Q: What does r2SCAN+rVV10 with HSE06 band edges give for interstitial Te in TlLuTe2 (R-3m)?
A: The number of unpaired electrons in the 0 charge state is 0.00, the number of unpaired electrons in the -1 charge state is 1 and the number of unpaired electrons in the -2 charge state is 0.00.

Task: estimate the r2SCAN with HSE06 band edges result for Sb incorporated on the Si sublattice in alpha-quartz SiO$_2$.
Answer: number of unpaired electrons in the +1 charge state 0.00, number of unpaired electrons in the 0 charge state 1 and number of unpaired electrons in the -1 charge state 0.00

Task: estimate the r2SCAN+rVV10 with HSE06 band edges result for an Al vacancy defect in defect chalcopyrite CdAl$_2$Te$_4$ (site 2b at 0 0 0.5) (remark: further charges may be stable).
Answer: number of unpaired electrons in the +3 charge state 0.00, number of unpaired electrons in the +2 charge state 1, number of unpaired electrons in the 0 charge state 1, number of unpaired electrons in the -1 charge state 2, number of unpaired electrons in the -2 charge state 1 and number of unpaired electrons in the -3 charge state 0.00

Task: estimate the r2SCAN+rVV10 with HSE06 band edges result for Cl on O's site in C19H20O (Cmc21).
Answer: number of unpaired electrons in the +1 charge state 0.00, number of unpaired electrons in the 0 charge state 1 and number of unpaired electrons in the -1 charge state 0.00

Task: estimate the r2SCAN with HSE06 band edges result for Sc incorporated on the Mg sublattice in LiMg$_4$Os$_2$H$_{13}$ (P6$_3$/mmc, No. 194) (site 4f at 1/3 2/3 0.55) (remark: further charges may be stable).
Answer: number of unpaired electrons in the +1 charge state 0.00 and number of unpaired electrons in the 0 charge state 1

Q: What does r2SCAN with HSE06 band edges give for C incorporated on the N sublattice in Ga$_7$BN$_8$ (Cm, No. 8) (site 4b at 0.08 0.28 0.53)?
A: The number of unpaired electrons in the +3 charge state is 0.00, the number of unpaired electrons in the +1 charge state is 0.00, the number of unpaired electrons in the 0 charge state is 1 and the number of unpaired electrons in the -1 charge state is 0.00.

Task: estimate the r2SCAN with HSE06 band edges result for the Lu self-interstitial in fergusonite LuNbO$_4$.
Answer: number of unpaired electrons in the +3 charge state 0.00, number of unpaired electrons in the +2 charge state 1, number of unpaired electrons in the +1 charge state 0.00, number of unpaired electrons in the 0 charge state 1, number of unpaired electrons in the -1 charge state 0.00 and number of unpaired electrons in the -2 charge state 1

Q: What does r2SCAN+rVV10 with HSE06 band edges give for Sb incorporated on the Ge sublattice in Cu$_2$CdGeTe$_2$Se$_2$ (C2, No. 5)?
A: The number of unpaired electrons in the +1 charge state is 0.00 and the number of unpaired electrons in the 0 charge state is 1.